First-principles data

At the BEEF-vdW level, a Pb-on-Al substitution in Mn2CoAl intermetallic [F-43m, No. 216] (substitution level 1/8) (remark: doubtful: the moment doesn't fit the electron count, so bands are partly filled on this k-mesh) shows a total spin magnetic moment of the cell of 57.16 Bohr magnetons and a max. atomic spin moment m_s of 3.247 Bohr magnetons.
According to HSE06, a Ge-on-P substitution in Al6N5P [P31m, No. 157] (substitution level 1/6) (remark: doubtful: it includes the strain energy of another functional's geometry) has a substitutional energy of 4.2 eV.
According to r²SCAN, the (010) surface of magnesium mercury sulfide (MgHg2S3) [Imm2, No. 44] (18.4 Å thick layer) has a specific surface energy of 0.3 J m⁻².
According to HSE06, a Ge-on-As substitution (site 2 of 4) in barium indium arsenide (BaIn2As2) [P2/m, No. 10] (substitution level 1/16) has a theoretical widest band gap in the vicinity of the Fermi level of 0.355 eV and a theoretical HOMO-LUMO gap of 0.000 eV.
At the r²SCAN level, a neutral Mo-site vacancy in zinc molybdenum nitride (ZnMoN2) [P63mc, No. 186] (32-site supercell, all Δμ = 0 relative to the elemental phases) shows a defect formation enthalpy ΔH_f of 7.0 eV.
According to r²SCAN, a Pb-on-Ga substitution in Ta2Fe3Ga intermetallic [P63/mmc, No. 194] (substitution level 1/6) has a D(E) averaged from about 0.4 eV below to about 0.4 eV above E_F of 0.698 states/eV per atom, a spin polarization ratio near the Fermi energy of 44.33 %, a total spin magnetic moment of the cell of 32.34 Bohr magnetons and a max. atomic spin moment m_s of 2.172 Bohr magnetons.
At the HSE12s level, Ag6AsPO8 [R3, No. 146] shows a median optical excitation energy of 8.996 eV.
At the r2SCAN+rVV10 level, Sc2RhGa3 [P63/mmc] shows an E_form of -0.8 eV per atom.
According to LDA, a sheet of VCl3 [P-31m] (1 layer) has a workfunction of 6.0 eV.
According to r²SCAN, Sc4GaC2Bi [P-6m2, No. 187] has a D(E) averaged from about 0.4 eV below to about 0.4 eV above E_F of 0.326 states/eV per atom.
At the LAK level, CuHg2GaTe2S2 [C2, No. 5] (remark: doubtful: it includes the strain energy of another functional's geometry) shows a mixing enthalpy with respect to I-42m CuHg2GaS4 and I-42m CuHg2GaTe4 of 21.04 meV atom⁻¹.
According to HSE06, the (100) surface of MgSnFeF6 [C2] (5.3 Å film) has a theoretical E_gap of 4.0 eV.
According to PBEsol, CsKH2Br4 [I422, No. 97] (remark: doubtful) has a hole effective mass m_h* harmonically averaged over directions of 1.039 m_0.
According to PBEsol, a neutral Cu vacancy (site 2 of 4) in Au3Cu4InSn8 [P3m1] (48-atom cell) has a D(E) averaged from about 0.4 eV below to about 0.4 eV above E_F of 0.420 states/eV per atom.
According to HISS, C substituting for N in RhCo3N [Pm-3m] (1 in 8) (remark: doubtful) has a total spin magnetic moment of the cell of 57 Bohr magnetons.
At the HISS level, Tl4Cr2F2I5Cl [C2/m, No. 12] shows a max. atomic spin moment m_s of 3.367 Bohr magnetons.